{"compound": "TaGe2", "space_group": "P6222", "system": "at 20 GPa", "experiment": "TaGe2 (C40, P6222) at ambient pressure: band gap 0 eV (a metal, no gap)", "method": "HSE12s", "calculated E_gap [eV]": 0.00}
{"compound": "BaMgAg2Te2F2", "space_group": "P4mm", "method": "r²SCAN-L", "calculated E_gap [eV]": 0.58}